Calculated properties

We ran r2SCAN+rVV10 on a nanosheet of ScCl3 (scandium chloride) and found that its electron affinity χ is 4.18 eV.

When Cr4CoNiB4 (Pmmm) (+1% biaxial strain in the (100) plane) is calculated with PBEsol, the calculated band gap is 0.00 eV.

We ran AM05 on Mn2Fe3Ni5 (P4/mmm, No. 123) (remark: doubtful: it includes the strain energy of another functional's geometry) and found that its E_form is 0.00 eV/atom.

We ran M11 on C8H10N2Se6 (P1, No. 1) (remark: doubtful) and found that its calculated minimum direct band gap is 3.984 eV.

When Pd3CoPtNi5 (Pm, No. 6) (under biaxial strain of +3% in the (001) plane, other dimensions fixed) is calculated with PBEsol, the density of states N(E) averaged over approximately E_F ± 0.2 eV is 1.506 states/eV per atom, the spin polarisation near the Fermi level is -70.86 %, the largest atomic spin magnetic moment is 1.935 μ_B, the E_strained − E_unstrained is 31.22 meV per atom and the ⟨σ_∥⟩ (tension positive) is 12.64 GPa.

When Fe5Te4 (I4/m) is calculated with PBEsol, the E_form is -0.04 eV/atom.

When n-butane (C4H10) is calculated with MGGAC (remark: doubtful), the conduction-band effective mass is 1.96 m_e.

When K2NiF4-type calcium orthogermanate (+0.75% (001) biaxial strain) is calculated with B1WC, the calculated minimum direct band gap is 5.277 eV.

We ran PBEsol on Li2MnSiSe4 (I-42m, No. 121) and found that its density is 3.806 g/cm³, its mean distance to the closest neighbouring atom is 2.369 Å, its unit-cell edge length a is 5.571 Å and its avg. NN distance at the Li site (4 neighbors) is 2.497 Å.

We ran rVV10 on C22H18B2 (P21/c, No. 14) (P = 8 GPa) and found that its calculated minimum direct band gap is 1.771 eV.

When Zn2SnGeAs4 (Ama2) is calculated with MS-PBEl, the density of states N(E) averaged over approximately E_F ± 0.4 eV is 0.107 states/eV per atom.

When ScFeSb (P63mc, No. 186) (spin-restricted) is calculated with RPA@PBEsol (remark: doubtful: it includes the strain energy of another functional's geometry), the energy relative to the ferromagnetically initialized state is 143.5 meV per Fe atom.

When YMn2C2 (I4/mmm) is calculated with PBEsol, the density of states N(E) averaged over approximately E_F ± 0.2 eV is 0.821 states/eV per atom, the spin polarisation near the Fermi level is 3.95 %, the largest atomic spin magnetic moment is 0.521 μ_B, the E_MCA (positive: easy axis, negative: easy plane) is 0.020 meV per atom, the magnetocrystalline anisotropy energy density (positive for an easy axis) is 0.278 MJ/m³ and the m_L (most magnetic element) is 0.006 μ_B.

When NbFe2Co8 (C2/m, No. 12) ([010], [100] shear strain component = +1.8%) is calculated with PET-OMat-S (machine-learned potential), the E_strained − E_unstrained is 1.325 meV per atom and the shearing stress is 2.037 GPa.

We ran PBEsol on Ga2NSb (P3m1, No. 156) ([1-100], [0001] shear strain component = +4.5%) (remark: doubtful) and found that its E_strained − E_unstrained is 0.939 meV per atom.

We ran AM05 on Ca2Zn4S5Te (P3, No. 143) and found that its calculated band gap is 2.05 eV.

We ran PBEsol on MnFe11Ir4 (Pm-3m, No. 221) (-0.8% (001) biaxial strain) and found that its density of states N(E) averaged over approximately E_F ± 0.4 eV is 1.020 states/eV per atom, its spin polarisation near the Fermi level is 7.39 %, its largest atomic spin magnetic moment is 2.554 μ_B, its E_strained − E_unstrained is 1.435 meV per atom and its ⟨σ_∥⟩ (tension positive) is -2.038 GPa.

When Fe7InN2 (P4/mmm) is calculated with SOGGA, the volume per atom is 10.5 Å³ per atom.

When Ga7P4Sb3 (R3m, No. 160) (+0.75% (11-20) biaxial strain) is calculated with PBEsol, the volume per atom is 23.8 Å³ per atom.

When Pb3Sn2CdTe6 (C2/m) is calculated with HSE06, the volume per atom is 32.6 Å³ per atom.

When Hf3ZrC3N (Amm2, No. 38) is calculated with HSE06, the density of states N(E) averaged over approximately E_F ± 0.2 eV is 0.127 states/eV per atom.

When pyrochlore calcium pyrotantalate (-0.8% strain applied along the [111] axis) is calculated with PBEsol, the directionally averaged hole effective mass (harmonic mean) is 1.617 m_e, the E_strained − E_unstrained is 0.801 meV per atom and the uniaxial stress (tension positive) is -2.188 GPa.

We ran MACE-MPA-0 (machine-learned potential) on Ti3GaN2 (P63/mmc) (at 7.5 GPa) and found that its volume per atom is 11.5 Å³ per atom.

We ran optB88-vdW on COTe (R3m) (at 2 GPa) and found that its calculated band gap is 2.09 eV.